DFT results

## VSiCSn (space group P3m1, #156)
PET-OMat-S (machine-learned potential) results
cell volume per atom: 18 Å³/atom